Q: What does r²SCAN+rVV10 give for the reaction O-Sn(OMe)3* + H2O → O-Sn(OH)(OMe)2* + MeOH (co-reactant's ligand exchange; following O-H* + Sn(OMe)4 → O-Sn(OMe)3* + MeOH; the grafted Sn is bonded to one O and one OH of the surface) on α-cristobalite SiO2(101) slab with 4.9 single Si–OH groups per square nanometer of surface (1.63 nm² supercell)?
A: The new Sn-O bond length in the product is 1.96 Å.

Task: estimate the r²SCAN+rVV10 result for the reaction O-H* + O-Sn(iPr)(NMe2)2* → (O)2Sn(iPr)(NMe2)* + HNMe2 (later ligand exchange; following O-H* + Sn(iPr)(NMe2)3 → O-Sn(iPr)(NMe2)2* + HNMe2; the grafted Sn is bonded to one O of the surface) on hydroxylated rutile SnO2(110), with 4.7 terminal OH and 4.7 bridging OH per nm² (1.29 nm² cell) (remark: sensitive to the slab's thickness).
Answer: length of the newly formed Sn-O bond in the product 2.08 Å